Calculated properties

Bi₂Ga₄O₉ [Pbam]
functional: r2SCAN+rVV10
work of adhesion to Ag(111) (r2SCAN+rVV10): 1.03 J/m^2
wetting ratio W_ad/2γ with Ag(111) (r²SCAN+rVV10): 0.44

Zn₄Sb₂O₉ [P3̄c1], partner: Ag(111)
functional: r2SCAN+rVV10
work of adhesion to Ag(111) (r2SCAN+rVV10): 1.09 J/m^2

Al₂Si₈C₉O [Pmc2₁]
functional: r2SCAN+rVV10
work of adhesion to Ag(111) (r2SCAN+rVV10): 1.15 J/m^2

BeGeN₂ [Pmc2₁], partner: Ag(111)
functional: r2SCAN+rVV10
work of adhesion to Ag(111) (r2SCAN+rVV10): 0.89 J/m^2
wetting ratio W_ad/2γ with Ag(111) (r²SCAN+rVV10): 0.38
excess energy per unit area of the interface with silver (111) at the r²SCAN+rVV10 level: 1.75 J/m^2

gamma-magnesium orthogermanate, partner: Ag(111), face: (3 1 1)
functional: r2SCAN+rVV10
work of adhesion to Ag(111) (r2SCAN+rVV10): 1.40 J/m^2
wetting ratio W_ad/2γ with Ag(111) (r²SCAN+rVV10): 0.60
excess energy per unit area of the interface with silver (111) at the r²SCAN+rVV10 level: 1.94 J/m^2

calcium orthostannate (Ca₂SnO₄) [Pbam]
functional: r2SCAN+rVV10
work of adhesion to Ag(111) (r2SCAN+rVV10): 0.87 J/m^2
excess energy per unit area of the interface with silver (111) at the r²SCAN+rVV10 level: 1.88 J/m^2
wetting ratio W_ad/2γ with Ag(111) (r²SCAN+rVV10): 0.37